DFT results

## t-HfO₂ (space group P42/nmc) with 12.5% Ce placed in adjacent cation planes in turn, the planes perpendicular to b of the polar phase, stress-free, Hf28Ce4O64 cell
HSE06 results
remark: not checked against measurements
shortest edge of the pseudocubic cell: 5.103 Å
middle edge of the pseudocubic cell: 5.108 Å
longest edge of the pseudocubic cell: 5.221 Å

## Ca-doped monoclinic HfO₂ (P21/c) with Ca on 3.12% of cation sites and charge-compensating vacancies on 1.56% of O sites, clamped to the polar phase's (001) plane at 0% biaxial strain, in its own lowest orientation, one quasi-random Hf31CaO63 cell
PBEsol results
remark: not checked against measurements
shortest edge of the pseudocubic cell: 5.021 Å
middle edge of the pseudocubic cell: 5.232 Å
longest edge of the pseudocubic cell: 5.274 Å

## monoclinic (P21/c) ZrO2 with La on 18.8% of the cation sites and compensating vacancies on 4.69% of the O sites, stress-free, one quasi-random Zr26La6O61 cell
HSE06 results
remark: not checked against measurements
shortest edge of the pseudocubic cell: 5.257 Å
middle edge of the pseudocubic cell: 5.292 Å
longest edge of the pseudocubic cell: 5.387 Å

## orthorhombic antipolar HfO₂ (space group No. 61, Pbca) containing indium on 6.25% and tantalum on 6.25% of its cation sites, stress-free, one quasi-random Hf28In2Ta2O64 cell
LDA results
remark: not checked against measurements
shortest edge of the pseudocubic cell: 4.947 Å
middle edge of the pseudocubic cell: 5.002 Å
longest edge of the pseudocubic cell: 5.174 Å

## Sc/P co-doped tetragonal HfO₂ (P42/nmc) with 9.38% Sc and 9.38% P on the cation sites, stress-free, one quasi-random Hf26Sc3P3O64 cell
r²SCAN results
remark: not checked against measurements; the tetragonal cell is distorted, and is tetragonal only on average
shortest edge of the pseudocubic cell: 5.015 Å
middle edge of the pseudocubic cell: 5.110 Å
longest edge of the pseudocubic cell: 5.184 Å

## antipolar orthorhombic (Pbca) ZrO2 with Al on 6.25% of the cation sites, Sc on 6.25% of the cation sites and compensating vacancies on 3.12% of the O sites, stress-free, one quasi-random Zr28Al2Sc2O62 cell
LDA results
remark: not checked against measurements
shortest edge of the pseudocubic cell: 4.988 Å
middle edge of the pseudocubic cell: 5.015 Å
longest edge of the pseudocubic cell: 5.149 Å

## Y-doped monoclinic HfO₂ (P21/c) with Y on 6.25% of cation sites and charge-compensating vacancies on 1.56% of O sites, clamped to the polar phase's (001) plane at 0% biaxial strain, in its own lowest orientation, one quasi-random Hf30Y2O63 cell
r²SCAN results
remark: not checked against measurements
shortest edge of the pseudocubic cell: 5.046 Å
middle edge of the pseudocubic cell: 5.261 Å
longest edge of the pseudocubic cell: 5.295 Å

## t-HfO₂:Cd (P42/nmc) with 9.38% Cd on the cation sublattice and 4.69% charge-compensating V_O on the O sublattice, stress-free, one quasi-random Hf29Cd3O61 cell
r²SCAN results
remark: not checked against measurements; the tetragonal cell is distorted, and is tetragonal only on average
shortest edge of the pseudocubic cell: 5.104 Å
middle edge of the pseudocubic cell: 5.109 Å
longest edge of the pseudocubic cell: 5.146 Å

## P42/nmc-phase ZrO₂ with 6.25% Al cation substitution, charge-compensated by vacancies on 1.56% of O sites, plus uncompensated vacancies on another 1.56% of O sites, stress-free, one quasi-random Zr30Al2O62 cell
HSE06 results
remark: not checked against measurements
shortest edge of the pseudocubic cell: 5.051 Å
middle edge of the pseudocubic cell: 5.055 Å
longest edge of the pseudocubic cell: 5.184 Å

## Mg-doped monoclinic HfO₂ (P21/c) with Mg on 3.12% of cation sites and charge-compensating vacancies on 1.56% of O sites, clamped to the polar phase's (001) plane at +1% biaxial strain, in its own lowest orientation, one quasi-random Hf31MgO63 cell
LDA results
remark: not checked against measurements
shortest edge of the pseudocubic cell: 5.025 Å
middle edge of the pseudocubic cell: 5.174 Å
longest edge of the pseudocubic cell: 5.226 Å

## monoclinic P21/c HfO₂ doped with 75% Zr on the cation sites, stress-free, one quasi-random Zr24Hf8O64 cell
r²SCAN results
shortest edge of the pseudocubic cell: 5.143 Å
middle edge of the pseudocubic cell: 5.214 Å
longest edge of the pseudocubic cell: 5.321 Å

## monoclinic P21/c Hf₀.₅Zr₀.₅O₂ doped with 6.25% Sn on the cation sites, stress-free, one quasi-random Hf15Zr15Sn2O64 cell
r2SCAN+rVV10 results
remark: not checked against measurements
shortest edge of the pseudocubic cell: 5.109 Å
middle edge of the pseudocubic cell: 5.199 Å
longest edge of the pseudocubic cell: 5.283 Å

## ZrO₂, o-phase, Pbca, antipolar, clamped to the polar phase's (111) plane at -1% biaxial strain, in its own lowest orientation
r2SCAN+rVV10 results
remark: not checked against measurements
shortest edge of the pseudocubic cell: 5.023 Å
middle edge of the pseudocubic cell: 5.066 Å
longest edge of the pseudocubic cell: 5.243 Å

## t-Hf₀.₅Zr₀.₅O₂:Cr (P42/nmc) with 18.8% Cr on the cation sublattice and 4.69% charge-compensating V_O on the O sublattice, stress-free, one quasi-random Hf13Zr13Cr6O61 cell
PBEsol results
remark: not checked against measurements; the tetragonal cell is distorted, and is tetragonal only on average
shortest edge of the pseudocubic cell: 5.035 Å
middle edge of the pseudocubic cell: 5.037 Å
longest edge of the pseudocubic cell: 5.152 Å

## HfO₂ with the monoclinic P21/c structure and dual cation substitution by Al (6.25%) and Ta (6.25%), clamped to the polar phase's (001) plane at 0% biaxial strain, in its own lowest orientation, one quasi-random Hf28Al2Ta2O64 cell
LDA results
remark: not checked against measurements
shortest edge of the pseudocubic cell: 4.941 Å
middle edge of the pseudocubic cell: 5.178 Å
longest edge of the pseudocubic cell: 5.181 Å

## t-HfO₂:Ba (P42/nmc) with 3.12% Ba on the cation sublattice and 1.56% charge-compensating V_O on the O sublattice, clamped to the polar phase's (001) plane at +1% biaxial strain, in its own lowest orientation, one quasi-random Hf31BaO63 cell
LDA results
remark: not checked against measurements; the tetragonal cell is distorted, and is tetragonal only on average
shortest edge of the pseudocubic cell: 5.024 Å
middle edge of the pseudocubic cell: 5.028 Å
longest edge of the pseudocubic cell: 5.254 Å

## Gd-doped monoclinic ZrO₂ (P21/c) with Gd on 6.25% of cation sites and charge-compensating vacancies on 1.56% of O sites, clamped to the polar phase's (001) plane at 0% biaxial strain, in its own lowest orientation, one quasi-random Zr30Gd2O63 cell
r2SCAN+rVV10 results
remark: not checked against measurements
shortest edge of the pseudocubic cell: 5.088 Å
middle edge of the pseudocubic cell: 5.277 Å
longest edge of the pseudocubic cell: 5.320 Å

## orthorhombic antipolar HfO₂ (space group No. 61, Pbca) containing indium on 6.25% and niobium on 6.25% of its cation sites, stress-free, one quasi-random Hf28In2Nb2O64 cell
r2SCAN+rVV10 results
remark: not checked against measurements
shortest edge of the pseudocubic cell: 4.988 Å
middle edge of the pseudocubic cell: 5.048 Å
longest edge of the pseudocubic cell: 5.216 Å

## Ba/Ta co-doped tetragonal ZrO₂ (P42/nmc) with 3.12% Ba and 6.25% Ta on the cation sites, stress-free, one quasi-random Zr29Ta2BaO64 cell
r²SCAN results
remark: not checked against measurements; the tetragonal cell is distorted, and is tetragonal only on average
shortest edge of the pseudocubic cell: 5.121 Å
middle edge of the pseudocubic cell: 5.121 Å
longest edge of the pseudocubic cell: 5.309 Å

## polar orthorhombic (Pca21) ZrO₂ with Sr on 3.12% of the cation sites and compensating vacancies on 1.56% of the O sites, clamped to the polar phase's (001) plane at -1% biaxial strain, in its own lowest orientation, one quasi-random Zr31SrO63 cell
r²SCAN results
remark: not checked against measurements
shortest edge of the pseudocubic cell: 5.027 Å
middle edge of the pseudocubic cell: 5.153 Å
longest edge of the pseudocubic cell: 5.244 Å

## antipolar orthorhombic Pbca Hf₀.₅Zr₀.₅O₂ with a cobalt cation fraction of 9.38% and a compensating oxygen-vacancy concentration of 4.69% of O sites, stress-free, one quasi-random Zr15Hf14Co3O61 cell
LDA results
remark: not checked against measurements
shortest edge of the pseudocubic cell: 4.979 Å
middle edge of the pseudocubic cell: 5.050 Å
longest edge of the pseudocubic cell: 5.133 Å

## polar orthorhombic (Pca21) HfO₂ with Sr on 3.12% of the cation sites and compensating vacancies on 1.56% of the O sites, clamped to the polar phase's (001) plane at 0% biaxial strain, in its own lowest orientation, one quasi-random Hf31SrO63 cell
LDA results
remark: not checked against measurements
shortest edge of the pseudocubic cell: 4.982 Å
middle edge of the pseudocubic cell: 5.020 Å
longest edge of the pseudocubic cell: 5.193 Å

## monoclinic P21/c Hf₀.₅Zr₀.₅O₂ doped with 12.5% Ce on the cation sites, clamped to the polar phase's (001) plane at -2% biaxial strain, in its own lowest orientation, one quasi-random Hf14Zr14Ce4O64 cell
LDA results
remark: not checked against measurements; the monoclinic phase is strongly distorted
shortest edge of the pseudocubic cell: 4.949 Å
middle edge of the pseudocubic cell: 5.125 Å
longest edge of the pseudocubic cell: 5.390 Å

## Lu-doped monoclinic ZrO₂ (P21/c) with Lu on 6.25% of cation sites and charge-compensating vacancies on 1.56% of O sites, clamped to the polar phase's (001) plane at -2% biaxial strain, in its own lowest orientation, one quasi-random Zr30Lu2O63 cell
PBEsol results
remark: not checked against measurements
shortest edge of the pseudocubic cell: 4.960 Å
middle edge of the pseudocubic cell: 5.155 Å
longest edge of the pseudocubic cell: 5.383 Å

## monoclinic (P21/c) ZrO2 with La on 12.5% of the cation sites and compensating vacancies on 3.12% of the O sites, with the dopants clustered on neighbouring sites, stress-free, Zr28La4O62 cell
r2SCAN+rVV10 results
remark: not checked against measurements; a more distorted form of the stress-free monoclinic phase is lower
shortest edge of the pseudocubic cell: 5.203 Å
middle edge of the pseudocubic cell: 5.252 Å
longest edge of the pseudocubic cell: 5.383 Å

## tetragonal HfO₂ (P42/nmc) doped with nitrogen on 3.12% of the anion sites, charge-balanced by oxygen vacancies on 1.56% of the O sites, clamped to the polar phase's (111) plane at +2% biaxial strain, in its own lowest orientation, Hf32O61N2 cell
r²SCAN results
remark: not checked against measurements; the tetragonal cell is distorted, and is tetragonal only on average
shortest edge of the pseudocubic cell: 5.080 Å
middle edge of the pseudocubic cell: 5.115 Å
longest edge of the pseudocubic cell: 5.199 Å

## monoclinic (P21/c) ZrO2 with In on 12.5% of the cation sites and Nb on 12.5% of the cation sites, stress-free, one quasi-random Zr24In4Nb4O64 cell
r2SCAN+rVV10 results
remark: not checked against measurements
shortest edge of the pseudocubic cell: 5.111 Å
middle edge of the pseudocubic cell: 5.217 Å
longest edge of the pseudocubic cell: 5.278 Å

## orthorhombic antipolar Hf₀.₅Zr₀.₅O₂ (space group No. 61, Pbca) containing yttrium on 9.38% and phosphorus on 9.38% of its cation sites, stress-free, one quasi-random Hf13Zr13Y3P3O64 cell
LDA results
remark: not checked against measurements
shortest edge of the pseudocubic cell: 4.997 Å
middle edge of the pseudocubic cell: 5.100 Å
longest edge of the pseudocubic cell: 5.240 Å

## antipolar orthorhombic Pbca ZrO₂ with a magnesium cation fraction of 3.12% and a compensating oxygen-vacancy concentration of 1.56% of O sites, clamped to the polar phase's (001) plane at +3% biaxial strain, in its own lowest orientation, one quasi-random Zr31MgO63 cell
PBEsol results
remark: not checked against measurements
shortest edge of the pseudocubic cell: 4.900 Å
middle edge of the pseudocubic cell: 5.200 Å
longest edge of the pseudocubic cell: 5.405 Å

## tetragonal (P42/nmc) Hf₀.₅Zr₀.₅O₂ doped with V on 12.5% of the cation sites and charge-compensating vacancies on 3.12% of the cation sites, stress-free, one quasi-random Zr14Hf13V4O64 cell
PBEsol results
remark: not checked against measurements; the tetragonal cell is distorted, and is tetragonal only on average
shortest edge of the pseudocubic cell: 5.042 Å
middle edge of the pseudocubic cell: 5.048 Å
longest edge of the pseudocubic cell: 5.238 Å

## antipolar orthorhombic Pbca Hf₀.₅Zr₀.₅O₂ with a magnesium cation fraction of 3.12% and a compensating oxygen-vacancy concentration of 1.56% of O sites, stress-free, one quasi-random Zr16Hf15MgO63 cell
PBEsol results
remark: not checked against measurements
shortest edge of the pseudocubic cell: 5.005 Å
middle edge of the pseudocubic cell: 5.071 Å
longest edge of the pseudocubic cell: 5.226 Å

## orthorhombic antipolar HfO₂ (space group No. 61, Pbca) containing aluminum on 12.5% and niobium on 12.5% of its cation sites, stress-free, one quasi-random Hf24Al4Nb4O64 cell
r²SCAN results
remark: not checked against measurements
shortest edge of the pseudocubic cell: 4.945 Å
middle edge of the pseudocubic cell: 5.022 Å
longest edge of the pseudocubic cell: 5.169 Å